| Formula | System | Theory | Remark | Result |
|---|---|---|---|---|
| reduced-density amorphous InGaZnO₄ (ρ = 5.53 g cm⁻³) | Ga atom (bonded to 4 O; 2.91 Å from the defect) at an O vacancy (charge +2; the missing O was bonded to 2 In and 1 Ga; nearest metals In at 2.4 Å, In at 2.5 Å, Ga at 2.9 Å, Ga at 3.0 Å and Zn at 3.1 Å) | HSE06 on r2SCAN geometries | such values missed their lab check; a learned potential made the glass | nuclear quadrupole coupling constant C_Q of ⁷¹Ga 14.8 MHz |
| amorphous Ga-Zn mixed oxide with a molar Ga-to-Zn ratio of 1:1 | Ga atom (bonded to 4 O; 2.97 Å from the defect) at an O vacancy holding one H (charge +1; as H on metal; the missing O was bonded to 2 Ga and 2 Zn; nearest metals Zn at 1.8 Å, Zn at 2.0 Å, Ga at 2.5 Å, Zn at 3.0 Å and Ga at 3.0 Å) | DFT-r2SCAN | such values missed their lab check; a learned potential made the glass | nuclear quadrupole coupling constant C_Q of ⁷¹Ga 28.3 MHz; η_Q 0.57 |